When MnCoSn₂O₆ [R3] ((0001)-plane biaxial strain: -3.6%) is calculated with MACE-MPA-0 (machine-learned potential), the volume is 11.8 A^3/atom.

We ran PET-OMat-S (machine-learned potential) on PtCoB₂ [P2₁/m] and found that its volume is 9.4 A^3/atom.